DFT results

- mercury(II) molybdate (C2/c, no. 15): r2SCAN meta-GGA C44 23.7 GPa, C55 31.4 GPa, C66 45.4 GPa, C15 -17.8 GPa, C25 -8.8 GPa, C35 -9.0 GPa
- ZrCuNaSe$_2$S (Cmcm, no. 63): r2SCAN meta-GGA energy spacing of the two uppermost valence bands 0.23 eV